Computed values

- orthorhombic TiSi3O8 (space group Immm, No. 71): vdW-DF2 reciprocal of the direction-averaged inverse hole effective mass 1.499 m0
- trigonal Mg2SnZn9O12 (space group P31m, No. 157): DFT (PBEsol) (remark: doubtful) reciprocal of the direction-averaged inverse hole effective mass 2.122 m0
- orthorhombic Sb2Se3 (space group Pnma): rev-vdW-DF2 reciprocal of the direction-averaged inverse hole effective mass 0.438 m0
- monoclinic Cd3HgZnTe5 (space group Cm, No. 8): DFT (PBEsol) reciprocal of the direction-averaged inverse hole effective mass 0.092 m0
- cubic ordered Sn0.75Si0.25C (space group P-43m, No. 215): r2SCAN meta-GGA reciprocal of the direction-averaged inverse hole effective mass 0.491 m0, modulus of rigidity (Hill average) 108.8 GPa, VRH Young's modulus 265.2 GPa, C11 254.5 GPa, C12 108.4 GPa, C44 142.2 GPa
- orthorhombic BaSrHfTiO6 (space group Pmmm, No. 47): DFT (PBE) (remark: doubtful) reciprocal of the direction-averaged inverse hole effective mass 1.384 m0
- triclinic Zn4Sn2SiGeN8 (space group P1, No. 1): r2SCAN meta-GGA reciprocal of the direction-averaged inverse hole effective mass 0.520 m0, E_mix (ref. Zn2SnGeN4 and Zn2SnSiN4, both Pc) 2.414 meV per atom
- Al5PAs4 (space group R3m): PBE+D3 reciprocal of the direction-averaged inverse hole effective mass 0.262 m0